| formula | case | functional | remark | result |
|---|---|---|---|---|
| Zr(NEtMe)4 adsorbed on fluorinated α-Al2O3(0001), with 15.3 bridging F per nm² | coverage 0.73 per nm², intact | rev-vdW-DF2//r2SCAN+rVV10 | not checked against measurements | adsorption energy (negative if bound) -0.61 eV |
| EtSH adsorbed on bare Si(100), with buckled dimers (p(2×2)) | coverage 0.85 per nm², intact | r2SCAN+rVV10 | this method missed its lab check; at best metastable, as a reacted form is lower in r2SCAN+rVV10 | adsorption energy (negative if bound) -1.42 eV |
| C2H2 on the hydroxylated (-111) facet of monoclinic-phase HfO2 bearing both terminal (2.3 nm⁻²) and bridging (2.3 nm⁻²) OH | coverage 0.76 per nm², intact | r2SCAN+rVV10 in VASP | not checked against measurements; a bond of the surface opens | adsorption energy (negative if bound) -0.73 eV |
| HfCp2Me2 adsorbed on amorphous SiO2 with 4.1 F per nm² | coverage 0.69 per nm², intact | r2SCAN+rVV10 | not checked against measurements; one small patch, and a learned potential made the glass; the surface is metastable, as it has a lower form | adsorption energy (negative if bound) -0.69 eV |
| C2H4 on hydroxylated anatase TiO2(001) with 4.7 terminal OH per nm² | coverage 0.78 per nm², intact | rev-vdW-DF2//r2SCAN+rVV10 | not checked against measurements; the real surface's reconstruction is left out | adsorption energy (negative if bound) -0.35 eV |
| SiH3(NMe2) adsorbed on TiN(111), with a full layer of NH in the places of the next N | coverage 1.08 per nm², intact | r2SCAN+rVV10 | not checked against measurements; an idealized termination | adsorption energy (negative if bound) -0.48 eV |
| Zr(NEt2)4 adsorbed on bare Cu(111) | coverage 0.67 per nm², intact | rev-vdW-DF2 | the same calculation in r2SCAN+rVV10 missed its lab check | adsorption energy (negative if bound) -1.32 eV |
| CO adsorbed on the Ir(111) surface precovered with 4.8 × 10^14 CH3C/cm² | 1.03 nm² cell | RPBE//rev-vdW-DF2 | the same calculation in rev-vdW-DF2 missed its lab check on clean surfaces | adsorption energy E_ads (negative = bound) -1.53 eV; change in adsorption energy relative to the clean surface (positive = weaker binding) 0.27 eV |
| C6H6 adsorbed on O-precovered Mo(110) with 8.0 O atoms per nm² | 1.12 nm² cell | r2SCAN+rVV10//rev-vdW-DF2 | the same calculation in rev-vdW-DF2 missed its lab check on clean surfaces; the layer rearranges into a higher form than its reference, and a lower one may exist | adsorption energy E_ads (negative = bound) -1.97 eV; change in adsorption energy relative to the clean surface (positive = weaker binding) 0.83 eV |
| Al(C2H5)2F adsorbed on the Al/Ni termination of NiAl(110) | - | RPBE//rev-vdW-DF2 | the same calculation in rev-vdW-DF2 missed its lab check | adsorption energy E_ads (negative = bound) -0.42 eV; E_form using solid Al and CH4, HF and H2 gases as references 1.52 eV |
| HF adsorbed on a β-Si3N4(0001) surface terminated with 6.0 OH nm⁻² and 6.0 NH nm⁻² | coverage 0.67 per nm², intact | CCSD(T)-corrected RPA+rSE//r2SCAN+rVV10 | not checked against measurements; the surface is metastable, as it has a lower form | adsorption energy (negative if bound) -0.46 eV |
| HfCp2Me2 adsorbed on bare Cu2O(111) | coverage 0.81 per nm², intact | rev-vdW-DF2//r2SCAN+rVV10 | not checked against measurements; the surface is metastable, as it has a lower form; at best metastable, as a reacted form is lower in r2SCAN+rVV10 | adsorption energy (negative if bound) -1.48 eV |
| GaMe3 adsorbed on fluorinated monoclinic ZrO2(-111), with 18.0 F per nm² | coverage 0.75 per nm², intact | HSE06-D3//r2SCAN+rVV10 | not checked against measurements; the surface is metastable, as it has a lower form; a bond of the surface opens | adsorption energy (negative if bound) -0.81 eV |
| SiH3N(CH3)2 adsorbed on CsCl-type RuSi(110) with Ru/Si termination | - | optB88-vdW//rev-vdW-DF2 | the same calculation in rev-vdW-DF2 missed its lab check | adsorption energy E_ads (negative = bound) -1.94 eV; formation energy (gas-phase reference states: CH4, NH3, SiH4, H2) -0.36 eV |
| H2S adsorbed on AlN(0001), with NH2 on three in four of the top Al atoms and NH3 on the rest | coverage 1.00 per nm², intact | HSE06-D3//r2SCAN+rVV10 | not checked against measurements; the slab has an unscreened polarization field | adsorption energy (negative if bound) -0.29 eV |
| SiMe3(NHSiMe3) adsorbed on a free monolayer of MoS2 | coverage 0.72 per nm², intact | rev-vdW-DF2//r2SCAN+rVV10 | not checked against measurements | adsorption energy (negative if bound) -0.53 eV |
| Co(CO)3(NO)(ads) on CoSi2(111) with Si termination | - | r2SCAN+rVV10//rev-vdW-DF2 | the same calculation in rev-vdW-DF2 missed its lab check | adsorption energy E_ads (negative = bound) -0.46 eV; energy of formation from Co(s), CH4(g), H2O(g), NH3(g) and H2(g) 9.59 eV |
| incoming Cl atom adsorbed on Rh(211) with 7.5 O per nm² already on the surface | 1.07 nm² cell | r2SCAN+rVV10//rev-vdW-DF2 | the same calculation in rev-vdW-DF2 missed its lab check on clean surfaces; the slab's lower magnetic state isn't used | adsorption energy E_ads (negative = bound) -3.29 eV; change in adsorption energy relative to the clean surface (positive = weaker binding) 0.75 eV |
| CH3NC(CH3)NCH2 adsorbed on the Al/Co termination of CoAl(110) | - | RPBE//rev-vdW-DF2 | the same calculation in rev-vdW-DF2 missed its lab check | adsorption energy E_ads (negative = bound) -1.22 eV; formation energy relative to CH4(g), NH3(g) and H2(g) 5.57 eV |
| adsorbed CO2 on the Si0.5Ge0.5(100)-2×1 surface with singly H-terminated dimers (one H per dimer atom) | coverage 0.82 per nm², intact | rev-vdW-DF2//r2SCAN+rVV10 | not checked against measurements; one random arrangement of the alloy | adsorption energy (negative if bound) -0.15 eV |